| compound | symmetry | functional | volume [Å³/atom] |
|---|---|---|---|
| SrScBi$_{2}$ | R$\bar{3}$m | r2SCAN+rVV10 | 32.3 |